1. 3C-SiC (space group F-43m, cubic), vanadium substituting for carbon, +1 charge state with 2 unpaired spins, vanadium displaced to an interstitial-like position next to its vacated site, excluding scattering by free carriers: HSE06 (partly with r2SCAN force constants) + T-matrix and Boltzmann transport (remark: the same calculation in r2SCAN missed its lab check on dopants that give free carriers; the defect's scattering is probably a little low; leaves out scattering by the defect's spin or reorientation; may not be converged in the phonon mesh) phonon thermal conductivity at room temperature and a defect density of 1 × 10¹⁷ cm⁻³ 537 W/m-K, κL at room temperature with 1 × 10¹⁸ defects/cm³ 504 W/m-K, lattice thermal conductivity (LTC) with 1 × 10^19 defects/cm^3 at room temperature 360 W/m-K, kph (300 K, defect conc. 1e20 cm⁻³) 158 W/m-K